First-principles data

KAgCoO2 (space group P-1) was studied in r2SCAN, where its largest spin moment on one atom equals 2.790 μB. HfSSe (space group P-3m1) (-4.5% biaxial (0001) strain at constant perpendicular cell length) was studied in PBE+D3(BJ) (remark: doubtful), where its energy relative to the unstrained cell equals 46.08 meV/atom.